Calculated properties

formula  space group  system  method  remark  result
LiLuNiSn  F-43m  neutral O interstitial, 32-atom cell, from the pure elements  r2SCAN-L  doubtful: it includes the strain energy of another functional's geometry  formation enthalpy -2.3 eV
hexagonal TaFeGe(10-10) slab  No. 189  21.4 Å thick  DFT-HSE06  -  magnetization M 0.8 Bohr magnetons per atom